Calculated properties

hydroxylated monoclinic HfO2(-111) with terminal and bridging OH densities of 2.3 and 2.3 nm⁻² respectively, band of the Hf-O stretch of OH bonded to Hf (one mode per cell) at the reacting site before the step O-H* + MoOCl4 → O-MoOCl3* + HCl, 1.3 nm² cell by rev-vdW-DF2 (remark: not checked against measurements; other bonds also changed, which the equation doesn't show; less sure, as it couples to atoms that were held) → infrared band strength per cell for out-of-plane polarisation 25 km/mol
cubic Dy2O3, Pt at the Dy position, on the 24d site with 6 O neighbours at a mean 2.28 Å by G0W0 from r²SCAN + r²SCAN relaxation energies (remark: spin-orbit coupling matters here, and is left out; less sure for a partly filled d or f shell; a charge may not be stable; the host's gap may be too narrow; not converged with the cell's size; not checked against measurements) → charge-state transition level (1+/0) referenced to the VBM 2.62 eV, charge-state transition level (0/1−) referenced to the VBM 2.64 eV
amorphous 3:2:1 indium-gallium-zinc oxide, O atom (of those within 4 Å) whose 1s level changes most at interstitial H (charge -1) by DFT-r2SCAN (remark: such values missed their lab check; a learned potential made the glass; some sites aren't minima in HSE06; some sites include a lasting rearrangement of the glass; most sites probably have a lower form) → ¹⁷O C_Q magnitude (mean of 32 sites) 3.48 MHz, minimum absolute nuclear quadrupole coupling constant C_Q of oxygen-17 among 32 sites 1.27 MHz, ¹⁷O C_Q magnitude (max of 32 sites) 6.87 MHz, 1σ spread in the magnitude of C_Q(¹⁷O) across 32 sites 1.51 MHz, mean absolute nuclear quadrupole coupling constant C_Q of oxygen-17 across the 7 sites bonded to 2 indium and 1 gallium neighbours 5.12 MHz, mean absolute nuclear quadrupole coupling constant C_Q of oxygen-17 across the 5 sites bonded to 2 indium and 2 gallium neighbours 2.73 MHz
sinoite (Si2N2O), Co at the Si position, net spin 4 μB at charge -1 and 3 μB at charge -2 by DFT-HSE06 (remark: such values missed their lab check) → ΔE_rel at q = -1, initial geometry q = -2 0.77 eV, Huang–Rhys factor in charge state -1, starting from the geometry of charge state -2 12, effective harmonic phonon energy of the q = -1 potential energy curve in the -1/-2 configuration coordinate diagram 53 meV, ΔE_rel at q = -2, initial geometry q = -1 0.75 eV, Huang–Rhys factor in charge state -2, starting from the geometry of charge state -1 12, effective harmonic phonon energy of the q = -2 potential energy curve in the -1/-2 configuration coordinate diagram 51 meV
arsenic vacancy near the Al2O3/In0.5Ga0.5As(110) interface, 9.1 Å into the In0.5Ga0.5As from interface 2, the lower (110) face of In0.5Ga0.5As against Al2O3, at a site bonded to 2 Ga + 2 In by DFT-HSE06 (remark: one site in one model; the defect moves or rebonds away from this site) → net spin moment of the cell at charge -3 0.00 μ_B, shortest Ga-In distance across the vacancy in charge state -3 2.65 angstrom
amorphous In-Zn mixed oxide with a molar In-to-Zn ratio of 2:1, In atom (bonded to 6 O at 2.10 to 2.30 Å) (the lower in coupling of 2 such), defect-free, quenched sample 3 by r²SCAN with semicore states (remark: such values missed their lab check, which had only other elements; a learned potential made the glass) → ¹¹⁵In quadrupolar coupling constant C_Q 162 MHz
gas-phase dissociative electron attachment e⁻ + PdMe2(PMe3) → PdMe(PMe3) + CH3⁻ by ωB97M-V//ωB97X-D3(BJ) (remark: not checked against measurements) → thermochemical threshold Eth(0 K) 1.84 eV
ZrSiO4 (I41/amd, No. 141), diffusion of interstitial In, path: the lowest for long-range travel along one line, charge +1 by DFT-r2SCAN (remark: not checked against measurements) → lowest principal value of the elastic dipole difference, saddle point minus orientation-averaged ground state (positive = expansive) -0.8 eV, intermediate principal component of the activation elastic dipole, saddle point minus orientation-averaged ground state (positive if it expands the crystal) -0.6 eV, ΔP_max, largest principal elastic dipole of the transition state after subtracting the orientation-averaged ground-state dipole (positive for dilatation of the crystal) 2.3 eV
Al/P co-substituted HfO2 (monoclinic, P21/c) with cation fractions of 3.12% and 3.12%, respectively, stress-free, one quasi-random Hf30AlPO64 cell by r²SCAN+rVV10 (remark: not checked against measurements; a more distorted form of the stress-free polar phase is lower) → E − E_Pca2_1 -44.8 meV per formula unit
Au_4 cluster on a 1T-SnS2 monolayer, unreacted with the surface by DFT-PBEsol (remark: the same calculation in r2SCAN+rVV10 missed its lab check) → energy difference between heaped or upright and flat-lying structures (former minus latter) -0.40 eV
amorphous In-Ga mixed oxide with a molar In-to-Ga ratio of 1:5, O atom (bonded to 1 In and 2 Ga; 3.36 Å from the defect) at interstitial H (charge -1; as a hydroxyl; nearest metals Ga at 2.3 Å, Ga at 2.8 Å, Ga at 2.8 Å, Ga at 2.8 Å and Ga at 3.2 Å) by DFT-r2SCAN (remark: not checked against measurements; a learned potential made the glass; the structure isn't a minimum in HSE06; metals trap two of the electrons, and in HSE06 such forms are almost never as stable as charge +1; without the cell's charged background, about 0.2 eV higher per unit of positive charge; with the core hole its sign may differ) → O 1s binding energy shift in the initial-state approximation, relative to the O mean in the pristine film 0.07 eV, initial-state contribution to the O 1s binding energy shift, referenced to the same atom with no defect present -0.03 eV
Si(100)-(2×1), with one Cl on each dimer atom, B atom (in BH3; bonded to 3 H, and to 2 Si of the surface) of reacted BH3 (inserted into a surface Si-Si bond), coverage 0.85 per nm² by HSE06 ΔSCF on r²SCAN+rVV10 geometries (remark: its lab check passed, but had no case like this; other products may be lower) → B 1s binding energy (referenced to the vacuum level of the adsorbate-free surface, calibrated to one measured line) 193.64 eV
hydroxylated monoclinic ZrO2(-111), with 4.5 bridging OH per nm², surface Zr atom (bonded to 6 O, and to C of the adsorbate; 1.6 Å below the adsorbate-free surface's top heavy atom) beside intact adsorbed hexafluorobutadiene, coverage 0.75 per nm² by r²SCAN ΔSCF on r²SCAN+rVV10 geometries (remark: its lab check passed, but had no case like this; its calibration, in a metal, may not carry over; less sure for a transition metal in a compound) → Zr 3d5/2 binding energy (referenced to the vacuum level of the adsorbate-free surface, calibrated to one measured line) 185.64 eV
Ga2O3 in the amorphous phase, Ga atom (bonded to 4 O and 1 H; to 6 O without the defect; 1.90 Å from the defect) at an O vacancy with one H 2.4 Å away (charge -1; as H on metal; the missing O was bonded to 4 Ga; the metals nearest to the vacant site are Ga at 1.2 Å, Ga at 1.5 Å, Ga at 3.2 Å, Ga at 3.4 Å and Ga at 3.4 Å) by DFT-r2SCAN (remark: not checked against measurements; a learned potential made the glass; metals trap two of the electrons; without the cell's charged background, about 0.2 eV higher per unit of positive charge; with the core hole its sign may differ) → Ga 1s binding energy shift in the initial-state approximation, relative to the Ga mean in the pristine film 0.31 eV, initial-state contribution to the Ga 1s binding energy shift, referenced to the same atom with no defect present 0.28 eV
a free-standing (100) film of 6 cation layers cut from polar orthorhombic (Pca21) HfO2, polar axis c, 1×2 cell, bare, doped with 1 La for Hf and 1 F for O per 51 Å² cell, dopants in the second cation layer by LDA on r²SCAN+rVV10 geometries (remark: the same calculation in r2SCAN+rVV10 missed its lab check) → relative energy of La at this site vs. the film center (negative if more stable here) -0.364 eV per La
B4 ZnO, Ce at the Zn position, charge +2 by r²SCAN + T-matrix (remark: not checked against measurements; the defect's scattering is probably a little low; a charged defect's resonance can depend on the cell's size) → frequency of the lowest phonon-scattering resonance, sharp or broad, determined from scattering phase shifts 1.5 THz